Hf2C [Fd-3m]; r²SCAN; shear modulus μ 78.3 GPa; modulus of elasticity 201 GPa; Poisson's coefficient ν 0.28; theoretical density 12.4 g/cc; bulk modulus (K) 153 GPa; universal anisotropy index A^U 1.6
Ag8OF6 [R-3]; r²SCAN; shear modulus μ 5.7 GPa; modulus of elasticity 16.7 GPa; Poisson's coefficient ν 0.46; theoretical density 7.36 g/cc; bulk modulus (K) 77.7 GPa; universal anisotropy index A^U 2.3